With r²SCAN, we obtain for Sr₃RhC₃N₃ in No. 176 a formation energy per atom of -0.7 eV atom⁻¹.

Calculations on IrBa₆O₂ in No. 12 with r²SCAN yield a formation energy per atom of -1.3 eV atom⁻¹.